Simulation summary

Crystal  Space group  Functional  Mean on site force constant (Ba) [N/m]  Mean on site force constant (Y) [N/m]  Mean on site force constant (Cu) [N/m]  Mean on site force constant (Co) [N/m]  Mean on site force constant (O) [N/m]
BaYCuCoO₅  P4mm  r²SCAN+U  103  178  225  298  154